Simulation summary

SrBaO₂ (Pbcm), 2/2 superlattice by r2SCAN => mean distance from Sr to its 6 nearest neighbours 2.606 Å
SrBa₃AsSbBr₂ (Pm) by r2SCAN => mean distance from Sr to its 6 nearest neighbours 3.363 Å, mean distance from Ba to its 6 nearest neighbours 3.431 Å
Sr₃BaSSe₃ (Pmmm) by r2SCAN => mean distance from Sr to its 6 nearest neighbours 3.146 Å
Ca₂Sr₂SiGeO₈ (C2) by HSE06 => mean distance from Sr to its 6 nearest neighbours 2.541 Å, mean distance from Ca to its 6 nearest neighbours 2.389 Å
SrBaTeBr₂ (P2/m) by r2SCAN+D3(BJ) => mean distance from Sr to its 6 nearest neighbours 3.211 Å, mean distance from Ba to its 6 nearest neighbours 3.352 Å
SnTi₂Sr₂O₈ (C2/m) by HSE06 => mean distance from Sr to its 6 nearest neighbours 2.504 Å
BaSrAg4S4 (C2/m) by HSE06 => mean distance from Sr to its 6 nearest neighbours 3.043 Å, mean distance from Ba to its 6 nearest neighbours 3.096 Å
Zn₂Ca₂SrP₄ (C2/m) by r2SCAN => mean distance from Sr to its 6 nearest neighbours 3.010 Å, mean distance from Ca to its 6 nearest neighbours 3.028 Å
Ra3Sr2CaSe3Te3 (Cm) by r2SCAN => mean distance from Sr to its 6 nearest neighbours 3.280 Å, mean distance from Ca to its 6 nearest neighbours 3.206 Å